First-principles data

Within r2SCAN+rVV10, Sr2GeSe4 (Ama2, no. 40) is found to have a magnetic moment of 0.00 Bohr magnetons per atom.
EuTiNbO6 (P212121) was studied in r2SCAN (remark: the magnetic order is undecided), where its magnetic moment equals 0.67 Bohr magnetons per atom.
Within r2SCAN+rVV10, Li2NaCs2I5 (C2/m, no. 12) is found to have a magnetic moment of 0.00 Bohr magnetons per atom.
USb2 (P4/nmm, no. 129) was studied in r2SCAN, where its magnetic moment equals 0.00 Bohr magnetons per atom.
Cs4AsI (Pmn21) was studied in r2SCAN+rVV10, where its magnetic moment equals 0.00 Bohr magnetons per atom.
FeHf2Si2 (C2/m, no. 12) was studied in PBEsol, where its magnetic moment equals 0.00 Bohr magnetons per atom.
Within r2SCAN, Be2Fe3Ge (P6/mmm, no. 191) (remark: the magnetic order is undecided) is found to have a magnetic moment of 0.93 Bohr magnetons per atom.
Within r2SCAN, FeLuB4 (Cmmm, no. 65) is found to have a magnetic moment of 0.24 Bohr magnetons per atom.
KTa2O4Cl2F (I4/mmm) was studied in r2SCAN+rVV10, where its magnetic moment equals 0.00 Bohr magnetons per atom.
Within r2SCAN, M′-TaSmO4 (remark: 4f moments left out) is found to have a magnetic moment of 0.00 Bohr magnetons per atom.
Within r2SCAN, Zr2N (P-3m1) is found to have a magnetic moment of 0.18 Bohr magnetons per atom.
Within r2SCAN+U+rVV10, MnPO4·6H2O (P1) (remark: the magnetic order is undecided) is found to have a magnetic moment of 0.17 Bohr magnetons per atom.